Simulation summary

compound & symmetry & case & functional & energy relative to the unstrained cell [meV/atom] & uniaxial stress, positive in tension [GPa] \\
\hline
Fe2S3 & R-3c & +3% uniaxial strain along [0001], other dimensions held & DFT-r2SCAN & 7.640 & 5.632 \\